First-principles data

Ba2Pt4AgGe3 (P-4m2) by r2SCAN meta-GGA => 5p orbital population per Ba atom (occupied states) 6.0, occupied Ba 5p band center relative to the Fermi level -13.21 eV, 5d orbital population per Pt atom (occupied states) 9.1, occupied Pt 5d band center relative to the Fermi level -3.26 eV, 4d orbital population per Ag atom (occupied states) 9.8, occupied Ag 4d band center relative to the Fermi level -4.76 eV
Mg3TiIr2 (Fd-3m) by r2SCAN meta-GGA => imaginary part of the interband dielectric function at 3 eV 20, imaginary part of the interband dielectric function at 5 eV 7.1
C13H12ClNO2 (P-1) by r²SCAN+rVV10 => electron density-of-states effective mass 6.3 mₑ, conduction band effective density of states N_c at 300 K 4e+20 cm⁻³, CB1–CB2 separation 0.00 eV, hole effective mass m_p* 29 mₑ, hole density-of-states effective mass 13 mₑ, valence band effective density of states N_v at 300 K 1.2e+21 cm⁻³
RbCuCoSe3 (P21/m) by r2SCAN meta-GGA => mean ε2 over 800–2500 nm (interband only, no Drude term) 6.9